Simulation summary

Formula; Space group; Method; Formation energy [eV/atom]
BaPdCl4; Cmc21; HSE06 hybrid DFT; -1.69
Ir3Te6S2; R-3; r2SCAN meta-GGA; -0.18
anti-Ruddlesden-Popper Sr4Sb2O; I4/mmm; r2SCAN meta-GGA; -1.82
Rh5Pt2; R-3m; r2SCAN meta-GGA; 0.00
CaZnO2; R-3m; HSE06 hybrid DFT; -2.15
Ca2Y2Se5; R-3m; r2SCAN+rVV10; -2.21
LiCuZnSiS4; I-4; r2SCAN meta-GGA; -0.92
MgGa2Te4; Pc; r2SCAN+rVV10; -0.57